We ran r²SCAN on r²SCAN+rVV10 geometries on a free-standing (-111) film of 6 cation layers cut from monoclinic (P21/c) Hf0.5Zr0.5O2 (Hf and Zr in alternate planes, with 2 H2O taken up on each face, doped with 1 Si for Hf per 44 Å² cell, dopants in the outermost cation layer at the face with the higher vacuum level before doping) (remark: not checked against measurements; includes a lasting rearrangement of the host) and found that its E$_{sol}$ (α-cristobalite in, m-HfO$_{2}$ out) is 0.897 eV per Si. We ran r²SCAN on r²SCAN+rVV10 geometries on an unsupported (110) slab of rutile TiO$_{2}$ (space group P42/mnm) containing 6 cation layers (2×1 cell, bare, doped with 1 Si for Ti per 38 Å² cell, dopants in the outermost cation layer) (remark: not checked against measurements) and found that its solution energy (taking up α-cristobalite and giving off rutile TiO2) is 1.077 eV per Si and its vacuum-level step change ΔΔE_vac (doped minus undoped, dopant side minus opposite side) is 0.10 eV.